First-principles data

Calculations on the reaction [C6H5S]* + HfCl4 → Cl* + [C6H5S]HfCl3 at a full inhibitor layer of benzenethiol (bound by PhSH + OH* → C6H5S* + H2O; 4.2 per nm²) on amorphous HfO$_2$ surface with an OH density of 6.7 nm⁻² (1.19 nm² cell, gas at 10 Pa) with transition-state theory on HSE06-D3(BJ)//r²SCAN+rVV10 (remark: not checked against measurements; one patch of a glass that a learned potential made; other bonds change too; with estimated vibrations) yield an Arrhenius parameter E$_a$ for the rate constant from the adsorbed state at 250 °C of 0.67 eV, a log10[k(250 °C)/s⁻¹] for the adsorbed precursor state reacting of 6.7 and a log10 of the reaction probability at 250 °C of -5.0.
Calculations on the reaction N-H* + MoCl5 → N-MoCl4* + HCl at a full inhibitor layer of acetic acid (bound by AcOH + NH2* → C2H3O2* + NH3; 4.3 per nm²) on a-Si$_3$N$_4$ with 4.3 NH$_2$/nm² and 4.3 NH/nm² (1.16 nm² cell, gas at 10 Pa) with transition-state theory on optB88-vdW//r²SCAN+rVV10 (remark: not checked against measurements; a higher saddle may lie on the way; from a constrained structure, not a true saddle; its edge-sharing tetrahedra may be unusually reactive; one patch of a glass that a learned potential made; the slab has a lower form; with estimated vibrations) yield an Arrhenius parameter E$_a$ for the rate constant from the adsorbed state at 400 °C of 0.50 eV, a log10[k(400 °C)/s⁻¹] for the adsorbed precursor state reacting of 9.4 and a log10 of the reaction probability at 400 °C of -3.3.
Calculations on the reaction MoCl5 → MoCl4* + Cl* at a full inhibitor layer of p-toluidine (bound by toluidine → C7H8N* + ½ H2; 2.0 per nm²), less one molecule per cell, on bare W(110) (1.48 nm² cell, gas at 10 Pa) with transition-state theory on rev-vdW-DF2//r²SCAN+rVV10 (remark: not checked against measurements; from a constrained structure, not a true saddle; with estimated vibrations) yield an Arrhenius parameter E$_a$ for the rate constant from the adsorbed state at 400 °C of 0.20 eV, a log10[k(400 °C)/s⁻¹] for the adsorbed precursor state reacting of 11.7 and a base-10 logarithm of the per-site forward rate in s⁻¹ at 400 °C, assuming no reverse reaction of 4.1.
With transition-state theory on HSE06-D3(BJ)//r²SCAN+rVV10, we obtain for the reaction C4H12NOSi* + H2O → C4H13NOSi + OH* at a full inhibitor layer of bis(dimethylamino)dimethylsilane (bound by SiMe2(NMe2)2 + H* → SiC4H12N* + C2H7N; 1.8 per nm²) on amorphous Al$_2$O$_3$ surface with an OH density of 7.2 nm⁻² (1.11 nm² cell, gas at 10 Pa) (remark: r2SCAN+rVV10 missed its lab check on layers' densities and losses; one patch of a glass that a learned potential made; the slab has a lower form) an Arrhenius parameter E$_a$ for the rate constant from the adsorbed state at 250 °C of 1.12 eV, a log10[k(250 °C)/s⁻¹] for the adsorbed precursor state reacting of 2.2, a decadic logarithm of the reverse reaction rate constant, k in s⁻¹, at 250 °C of 12.8 and a log10 of the reaction probability at 250 °C of -8.8.